Simulation summary

Within r²SCAN, the (21-1) surface of Pb1 Sn2 [C2/m, No. 12] is found to have an E_surf of 0.54 J/m².

The (331) surface of Co1 Cu1 Ga2 [Fm-3m, No. 225] was studied in r²SCAN, where its E_surf equals 1.02 J/m².